Calculated properties

SrY4Si3O13 (P-6, #174) | r2SCAN meta-GGA | volume per atom 12.5 Å^3/atom